thermal ALD of W on W(110) using WOCl4 and HCOOH, doses: 10 Pa for 2 s then 100 Pa for 10 s, with 5 s purges; a mean-field microkinetic model on rev-vdW-DF2 (worse than guessing on published processes) (remark: this model missed its lab check; saturation is unsure, as dense layers rebuild the surface; no growth of W, with solid C favoured; that may be false, as this functional puts deposition too far uphill); net W growth per cycle (100 °C): 0.00 atoms/nm²; net W growth per cycle (200 °C): 0.00 atoms/nm²